{"compound": "tetragonal zinc silicate", "space_group": "I-42d, #122", "system": "Te on the Zn site, site fraction 1/8", "method": "SOGGA", "remark": "doubtful: it includes the strain energy of another functional's geometry", "substitutional energy [eV]": 4.21}
{"compound": "alpha-bismuth selenide", "system": "Te on the Se site (6-fold site), site fraction 1/21", "method": "PBEsol+D3(BJ)", "remark": "doubtful: it includes the strain energy of another functional's geometry", "substitutional energy [eV]": 0.54}
{"compound": "Fe3O4", "space_group": "Amm2", "system": "Cu substituting for Fe (site 1 of 2), 1 in 18", "method": "PBEsol", "remark": "doubtful: the cell isn't fully relaxed", "substitutional energy [eV]": 1.17}
{"compound": "orthorhombic LaYO3", "space_group": "Pnma", "system": "Pb substituting for Y, 1 in 8", "method": "PET-OMat-S (machine-learned potential)", "substitutional energy [eV]": 7.24}